Formula & Symmetry & System & Method & Remark & Formation energy [eV] \\
\hline
MgPd5Te & P4/mmm & neutral Te vacancy, 28-atom cell, from the pure elements & r²SCAN & - & 3.3 \\
Zn$_{3}$Ag$_{4}$ & I4/mmm & neutral vacant Zn site (next to 8 Ag and 4 Zn), 35-atom cell, Zn-rich growth conditions & HSE06 & doubtful: it includes the strain energy of another functional's geometry & 0.5 \\
BaCu2GeS3Se & P1 & neutral S vacancy (site 3 of 3), 32-atom cell, from the pure elements & vdW-DF2 & doubtful: it includes the strain energy of another functional's geometry & 0.9 \\
AgMgCsS$_{2}$ & Cmme & neutral antisite Mg on the Ag sublattice, 30-atom supercell, elemental reference states & r2SCAN+D3(BJ) & doubtful: it includes the strain energy of another functional's geometry & 0.5 \\
Zn$_{2}$Pt$_{9}$Hf & P4/mmm & neutral B in an interstitial position, 24-atom supercell, elemental reference states & PET-MAD-S 1.6 (machine-learned potential) & - & 0.0 \\
ordered Sn$_{0.5}$Ge$_{0.0625}$Si$_{0.4375}$ & P-4 & neutral vacant Sn site (site 1 of 4), 32-atom supercell, elemental reference states & r²SCAN & - & 3.4 \\
Cu$_{3}$SrO$_{4}$ & Cmmm & neutral Cu self-interstitial, 32-atom supercell, elemental reference states & r2SCAN+D3(BJ) & doubtful: it includes the strain energy of another functional's geometry & 1.4 \\
Ba2ScPd4Sb3 & P-4m2 & neutral Sb vacancy (4-fold site), 30-atom cell, from the pure elements & optB88-vdW & doubtful: it includes the strain energy of another functional's geometry & 3.4 \\
ordered Mg$_{0.5}$Zn$_{0.5}$S & P-4m2 & neutral vacant Zn site, +1.5% biaxial (001) strain, 32-atom supercell, elemental reference states & GAM & - & 4.5 \\
GaIn$_{6}$Te$_{6}$Se & Cm & neutral antisite Ga on the Te sublattice (site 1 of 6), 42-atom supercell, elemental reference states & PBEsol & doubtful & 0.5 \\
ordered In$_{0.5}$Ga$_{0.5}$P & P3m1 & neutral vacant P site (next to 3 Ga and 1 In), 36-atom supercell, elemental reference states & r²SCAN & doubtful & 3.3 \\
HgLi$_{2}$SiSe$_{4}$ & I-42m & neutral vacant Se site, 32-atom supercell, elemental reference states & r2SCAN+rVV10 & - & 2.7 \\